Calculations on the point defect Tc_{Zr} in m-ZrO2 (total magnetization (μB): 2 for q = -3, 1 for q = -4, metastable minimum for q = -3) with HISS (remark: one charge is never the lowest (negative U); the carrier changes its orbital on the way; one vibration describes it poorly; from an extrapolated curve; such barriers missed their lab check, and real ones can be far lower) yield a height of the crossing point above the initial-state minimum in the configuration coordinate diagram, electron capture at q = -3 of 0.35 eV.
Calculations on a C atom (bonded to 3 H and C; one of 4 alike) of intact adsorbed SiH3(NiPr2) on bare cubic TaN(100), distorted (coverage 0.65 per nm²) with r2SCAN+rVV10 (remark: the thin slab distorts; the surface is metastable, as it has a lower form; at best metastable, as a reacted form is lower) yield a carbon–hydrogen bond length of 1.09 Å, an interatomic distance between bonded C atoms of 1.53 Å and a Δz above the uppermost heavy atom of the adsorbate-free surface of 3.2 Å.
Calculations on P diffusion into the Al-terminated Al3Ti(110) surface (1.4 × 10¹⁴ P atoms/cm², from the preferred adsorption site to the preferred site up to 2.15 Å below the surface) with rev-vdW-DF2 (remark: not checked against measurements; the saddle leads to a state with a displaced host atom) yield an overall classical barrier height (ZPE excluded) of 1.87 eV, a ΔE_ZPE (transition state minus initial state) of -0.01 eV and a pre-exponential factor at 300 °C of 3.6e+12 s⁻¹.
With PBEsol + defect scattering theory, we obtain for interstitial C next to a vacancy of Al in Al3Zr (Pm-3m) (remark: not checked against measurements) a dρ_0/dc (c → 0) of 12.5 μΩ cm per at.%.
Calculations on Os migration by the vacancy mechanism in VN (P-6m2) (on N's site, paired with a vacancy of N, rich limits set by the pure elements or spontaneous vacancies, ignoring other compounds) with PBEsol on r2SCAN geometries (remark: the same calculation in r2SCAN missed its lab check; diffusion in real samples may be far faster) yield a diffusion activation energy at the equilibrium vacancy concentration under V-rich conditions of 3.00 eV and a diffusion activation energy at the equilibrium vacancy concentration under N-rich conditions of 5.75 eV.
With HSE06 (relaxed in HSE06), we obtain for hydrogen interstitial (H_i) in amorphous SnO2 (remark: a learned potential made the glass; not checked against measurements; the RPA puts such levels lower in energy; some of its traps are shallow in r2SCAN, and may ionise in a larger cell) a transition energy E(+1/-1), standard deviation over sites of 0.25 eV and a site-to-site variation (standard deviation) of the +1/-1 level, after any energetically favorable hop at each charge of 0.28 eV.
With ωB97X-D3(BJ), we obtain for an intermediate of the gas-phase reaction Mo(N(CH3)2)4 + cyclo[NHSiH2NHSiH2] → Mo(NHSiH2NHSiH2N(CH3)2)(N(CH3)2)3 (singlet, with both the old and the new bonds; second reactant: a molecular model of a silazane ring of two Si; surface modeled: silicon nitride) a d(Si–N) for the bond formed by the reaction of 1.85 Å and a Si–N Mayer BO (bond made in the reaction) of 0.76.
Calculations on Rh at the bcc Mo Σ3(110) twist grain boundary (solute swapped for a Mo atom 1.2 Å from the plane of the boundary, one per 0.84 nm² of boundary area) with r²SCAN (remark: this method missed its lab check) yield a solute binding energy relative to a substitutional site in bulk Mo, negative if bound of -0.51 eV.
Calculations on CH2CHCH2 loss from Ir(CH2CHCH2)3* to give Ir(CH2CHCH2)2* and CH2CHCH2* on Ir(211) with a pre-existing adlayer of 2.2 CH2CHCH2 per nm² (1.82 nm² of surface per periodic cell) with rev-vdW-DF2 yield an Ir-C bond length in the transition state (breaking bond) of 2.33 Å, an imaginary frequency of the transition state (magnitude, rigid slab) of 145 cm-1, a q_Bader(ads) at the TS of -0.38 e and a ZPE correction to E_a,fwd of 0.00 eV.
Calculations on the CsCl-type RuAl Σ3 (111)[1-10] symmetric tilt boundary with Ta replacing Al (GB solute coverage = 6.49 atoms nm⁻²) with r2SCAN + Landauer transport (remark: this method missed its lab check on pure metals' clean boundaries; the solute hardly binds there; the solute's site lies off the boundary plane; may not be converged) yield a solute-induced increase in specific grain boundary resistance of 0.55 fΩ m², a RA of 2.05 fΩ m², a mean electron reflectance of 74.0 % and a Landauer G/A of 0.3609 ×10¹⁵ S/m².
Calculations on Pd diffusing by the vacancy mechanism in molybdenum silicide (Mo3Si) (Pm-3n, No. 223) (on the Mo sublattice, in a pair with one Mo vacancy) with r²SCAN yield a Bader charge of Pd in the lowest-energy configuration of -0.53 e, a m_Pd, lowest-energy state of 0 Bohr magnetons, a relaxation volume in the lowest-energy state of -6.3 Å³, a nearest palladium-silicon separation in the lowest-energy state of 2.54 Å and a nearest palladium-molybdenum separation in the lowest-energy state of 2.75 Å.
With r2SCAN molecular dynamics, we obtain for the recoil ejection of AsCl from the surface of Cl/GaAs(110) at a coverage of 1.5 atoms/nm² on the initially bare surface (COM kick to AsCl along the outward normal, E_recoil = 6.19 eV, 3 As-Ga bonds to slab, group's As at depth 1.99 Å from topmost atom, A_cell = 1.35 nm², T = 0 K, one run) a potential energy change at 201.25 fs of 4.62 eV and a potential energy change at 277.16 fs of 4.36 eV.
Calculations on an O vacancy with 2 N in place of 2 O beside it near the interface of Al2O3 on GaN(0001) (0.8 Å inside the a-Al2O3 layer, measured from interface 1 with the Ga-face (0001) of GaN) with HSE (remark: one site in one model; involves a charge at which two N have bonded as N2 or its anion; the defect moves or rebonds away from this site) yield a total spin magnetization in charge state +2 of 0.00 Bohr magnetons.
With ωB97X-D3(BJ), we obtain for gaseous S(NEt2)2⁻ (doublet, in loosely held pieces, anion of: bis(diethylamido)sulfur) (remark: the ion is at best metastable) a ZPE correction of 7.499 eV.
With ωB97M-V/SMD//B3LYP-D4, we obtain for the second transition state in the aqueous cleavage of the Ge-N bond of GeF3-NHGe(OH)3 (a cluster model of the oxidised surface of a nitride of Ge) by acid hydrolysis with H3O⁺ (3 further explicit waters, etchant at 1 mol/L, associative path; at this point: H transfer) a Ge(central)–N(leaving) Wiberg index of 0.69, a partial charge on the central Ge from IAO population analysis of 1.87 e and an IAO-derived partial atomic charge on the N being displaced of -1.00 e.
With PBEsol at r2SCAN's lattice, we obtain for the Si_{Y}-Ca_{Y} associate in cubic Y2O3 (Ia-3, No. 206) (charge +1, C1 symmetry, local vibrational mode: the 2nd highest of 4, mainly a stretch of O-Si) (remark: its lab check passed, but had no case like this) a harmonic wavenumber of 736 cm-1.
With PBEsol ΔSCF on HSE06 geometries, we obtain for a Zn atom (bonded to 4 O at 1.94 to 2.09 Å; 4.7 Å from the defect's centre; 0.5 Å into the amorphous InGa3Zn2O8 from the interface) at an O vacancy with added H (charge +3; 4.2 Å into the amorphous InGa3Zn2O8 from the interface) in a stack of amorphous HfO2 on an amorphous InGa3Zn2O8 substrate (remark: atoms' shifts narrowly missed their lab check; one small model of the interface; includes a wider rearrangement of the stack; atoms move off their sites; the passivant doesn't stay bonded at the defect) an E_B(Zn 2p, with defect) − E_B(Zn 2p, same atom without defect) of 0.24 eV, a Zn 2p core-level shift in the initial-state approximation, with respect to the same atom in the absence of the defect of 0.13 eV and a final-state (screening) contribution to the Zn 2p binding energy shift relative to the same atom in the defect-free structure of 0.11 eV.
With DD-RSH-CAM, we obtain for the point defect Ru_{Si} in zircon (ZrSiO4) (remark: less sure for a partly filled d or f shell) a charge-state transition level (-/2-) referenced to the VBM of 5.96 eV, a charge-state transition level (-/2-) under the CBM of 2.04 eV, a charge-state transition level (2-/3-) referenced to the VBM of 6.81 eV and a charge-state transition level (2-/3-) under the CBM of 1.19 eV.
With DD-PBE0 on HSE06 geometries, we obtain for F on O's site next to La on Hf's site in HfZrO4 (Pc) (polar orthorhombic phase, Hf and Zr in alternate (001) planes, charge +1, spin 1/2, on the O site with 1 Hf and 2 Zr at a mean 2.11 Å, about C1 symmetry, nucleus: La with 7 O at 2.29 to 2.98 Å and 1 F at 2.45 Å, part of the defect, 2.32 Å from the atom with the most spin) (remark: a lower, rearranged state exists; the isotropic part lacks core polarization) a ¹³⁹La Fermi contact hyperfine coupling of 106 MHz and a lanthanum-139 axial hyperfine parameter b (with A∥ = a + 2b) of 48.3 MHz.
Calculations on an O atom (in CO; bonded to C) of the adsorbed product of the step CoCp(CO)2 → Co(C5H5)(CO)* + CO* on clean Pt(111) surface (areal coverage of 0.94 per square nanometer) with PBEsol ΔSCF on r2SCAN+rVV10 geometries (remark: not checked against measurements; not fully relaxed in its magnetic state; the product may have lower forms) yield an E_B(O 1s) plus adsorbate-free surface work function, minus E_B of O bonded to C in gaseous CoCp(CO)2 of -2.14 eV.
Calculations on the second transition state in the aqueous oxidation of the Cd-Se bond of Cd(OH)(H2O)2-SeH (a cluster model of CdSe) by H2O2 (3 further explicit waters, etchant at 1 mol/L, multistep oxidation; at this point: Se-O forms, Cd-Se breaks, O-O breaks and H transfer) with B3LYP-D4/C-PCM yield a Cd–Se distance to the leaving group of 2.707 Å and a magnitude of the imaginary frequency ν‡ of 463 cm-1.
With harmonic transition-state theory on optB88-vdW//rev-vdW-DF2, we obtain for the reaction Ru(EtCp)2* → Ru(cyclo[C(CH2CH3)CCHCHCH])(EtCp)* + H* on Ru(10-15) precovered with 11.8 H per nm² (1.69 nm² of surface per periodic cell) (remark: the same calculation in rev-vdW-DF2 missed its lab check on clean surfaces' barriers; may be too fast, as any rise to the separated fragments isn't counted) a common logarithm of the reaction probability per surface collision from the gas phase at 300 °C, layer blocking not included of -0.1.
Calculations on a Cl atom (bonded to Hf, and to Zn of the surface) of intact adsorbed HfCl4 on fluorinated hexagonal (wurtzite) ZnO(10-10) with a surface F density of 11.9 nm⁻² (areal coverage of 0.75 per square nanometer) with HSE06 ΔSCF on r2SCAN+rVV10 geometries (remark: its lab check passed, but had no case like this; the surface is metastable, as it has a lower form; at best metastable, as a reacted form is lower; a bond of the surface opens) yield a Cl 2p3/2 binding energy (referenced to the vacuum level of the adsorbate-free surface, calibrated to one measured line) of 205.96 eV.
Calculations on a zero-bias junction of FE Hf0.5Zr0.5O2(001) (Pca2_1) with Ti-terminated TiN(111) on both sides (8 cation planes thick, ordered alloy, rock-salt TiN strained to fit the film, abrupt single-domain model, polarization counted from cubic fluorite, with W in place of all the outermost cations and 1 O added for each outermost cation at its top interface, at the bottom electrode) with RPBE on r2SCAN+rVV10 geometries (remark: the same calculation in r2SCAN+rVV10 missed its lab check; sensitive to spin; includes any change in the interface's bonding) yield a Δφ_Bn on switching P from pointing toward the electrode to pointing away from it of 0.64 eV.